| compound | symmetry | system | method | density of states within about 0.4 eV of the Fermi level [states/eV per atom] | spin polarisation near the Fermi level [%] | net spin moment of the cell [μB] | largest spin moment on one atom [μB] |
|---|---|---|---|---|---|---|---|
| Ni9Co3Fe4 | No. 115 | Pd_Ni (site 3 of 5), 11.1% Pd | mBEEF | 0.576 | -50.55 | 23.38 | 3.228 |